| formula | system | functional | remark | result |
|---|---|---|---|---|
| amorphous SiBCN containing 8 atomic percent hydrogen (modeled as Si28B24N54C8H10) | one He atom | transition-state theory on PBE0-D3(BJ) on r2SCAN+rVV10 geometries | not checked against measurements; the glass is a bond-switching model; uncertain by an order of magnitude or more; a real film may be far more permeable | log10 of the permeation coefficient in mol/(m·s·Pa) (low-pressure limit, 25 °C, median of 5 cells) -17.4; log10 of the permeation coefficient in mol/(m·s·Pa) (low-pressure limit, 200 °C, median of 5 cells) -15.8; log10 of the permeation coefficient in mol/(m·s·Pa) (low-pressure limit, 400 °C, median of 5 cells) -15.0 |
| a-Al2O3 slab with 7.2 surface OH per nm² | reaction O-H* + Mo(NtBu)2(NMe2)2 → O-Mo(NtBu)2(NMe2)* + HNMe2 (Mo(NtBu)2(NMe2)2 = bis(tert-butylimido)bis(dimethylamido)molybdenum) at a full inhibitor layer of butylphosphonic acid (bound by BuPO3H2 + OH* → PC4H10O3* + H2O; 5.4 per nm²), slab cell with a surface area of 1.11 nm² | rev-vdW-DF2//r2SCAN+rVV10 | not checked against measurements; from a constrained structure, not a true saddle; one patch of a glass that a learned potential made; the reference layer relaxed to a lower form; the slab has a lower form | transition-state level, with the zero of energy at the separated reactants 18.15 eV; transition-state energy difference between the inhibited and uninhibited surfaces (inhibited − uninhibited, each at its best site) 19.04 eV |
| amorphous In-Ga-Zn oxide (In:Ga:Zn = 2:3:1) | Ga atom (neighbours O at 1.83, 1.85, 1.86 and 1.90 Å; nearest metal Ga at 2.97 Å), defect-free, quenched sample 1 | HSE06 ΔSCF on r2SCAN geometries | not checked against measurements; a learned potential made the glass | EB(Ga 2p) − ⟨EB(Ga 2p, defect-free film)⟩ 0.26 eV |
| Sb-substituted tetragonal MoSi2(112) (Si-terminated, one Si → Sb, site depth 2.5 Å) | - | BEEF-vdW on rescaled rev-vdW-DF2 geometries | the same calculation in rev-vdW-DF2 missed its lab check on pure metals | substitutional impurity formation energy (μ_Sb set by gaseous SbH3 minus 3/2 H2, μ_Si by bulk solid Si) 0.79 eV; seg. energy (ref. like site at depth 4.4 Å, negative favors this site) 0.28 eV |
| gas-phase reaction GaMe2(NHMe) → GaMe2 + NHMe | - | a collision-limit estimate on CCSD(T)//PBE0-D3(BJ) | not checked against measurements | log10(k∞,max/s⁻¹) at 200 °C -21.7; log10(k∞,max/s⁻¹) at 300 °C -14.6; log10(k∞,max/s⁻¹) at 400 °C -9.6 |
| adsorbate-free Rh (111) facet | Mo atom (in MoO2; bonded to 2 O, and to 3 Rh of the surface) of the adsorbed product of the step MoO2Cl* → MoO2* + Cl* (earlier: MoO2Cl2 dissociates at its bond to Cl), adsorbed at a surface density of 1.01 × 10¹⁴ per cm² | r2SCAN ΔSCF on r2SCAN+rVV10 geometries | its lab check passed, but had no case like this; its calibration, in a metal, may not carry over; the product may have lower forms; less sure for a transition metal in a compound | binding energy Eb of the molybdenum 3d5/2 level with respect to the Fermi energy after calibration to one experimental line 228.92 eV |
| gas-phase dissociation Si(iPr)Cl3 → Si(iPr)Cl2 + Cl | - | B2GP-PLYP-D3(BJ)//ωB97X-D3(BJ) | not checked against measurements | bond dissociation energy D_0 4.74 eV |
| amorphous InGaZnO4 | O atom (of a hydroxyl; neighbours Ga at 2.02 Å (which has 6 O), In at 2.23 Å (5 O), In at 2.48 Å (5 O); H at 0.981 Å; 0.98 Å from the defect) at interstitial H (charge +1; as a hydroxyl; nearest metals In at 2.3 Å, Ga at 2.4 Å, In at 2.5 Å, Ga at 2.6 Å and Ga at 2.9 Å) | HSE06 on r2SCAN geometries | such values missed their lab check; a learned potential made the glass | electric quadrupole coupling constant C_Q of the O-17 nucleus -4.78 MHz; η (EFG) 0.28 |
| gaseous SbCl2(OEt) | name: dichloro(ethoxo)antimony | binary-encounter-Bethe (BEB) theory on Hartree-Fock orbitals with an ωB97M-V threshold | not checked against measurements | total electron-impact ionization cross section at the peak 16.3 Å²; peak position of the electron-impact ionization cross section 74 eV |
| an extra K atom in amorphous Al2SiO5 | charge +1, mean over cells | DFT (r2SCAN) | not checked against measurements; a learned potential made the glass; a lower path may be missing | barrier for 10 Å migration out of its deepest site 2.74 eV |
| a free-standing (111) film of 5 cation layers cut from polar orthorhombic (Pca21) ZrO2 | polar axis c, with 2 × (O replaced by 2 F) on each face per 46 Å² cell | r2SCAN on r2SCAN+rVV10 geometries | not checked against measurements; includes the effect of the field from its faces' net charge; it may have no barrier to the lower form; only metastable | excess energy normalised to surface area, averaged over both sides, taking the crystal and free HF and H2O at 0 K as zero -0.155 J/m2; relative energy ΔE with the bulk m-phase (P21/c) and isolated HF and H2O at 0 K as reference states 5.8 meV per cation; formation energy of the F-substituted slab from the clean slab and HF with loss of H2O, per O replaced by 2 F (negative if favourable) -2.146 eV |
| pair of neutral H and Br atoms in vacuum | lowest potential curve found, separated-atom asymptote set to zero | scalar-relativistic ωB97M-V | not checked against measurements | pair interaction energy at an interatomic distance of 0.25 Å 447.9 eV; pair interaction energy at an interatomic distance of 0.3 Å 295.4 eV; pair interaction energy at an interatomic distance of 0.35 Å 205.7 eV; pair interaction energy at an interatomic distance of 0.4 Å 149.3 eV; pair interaction energy at an interatomic distance of 0.45 Å 111.1 eV; pair interaction energy at an interatomic distance of 0.5 Å 83.80 eV |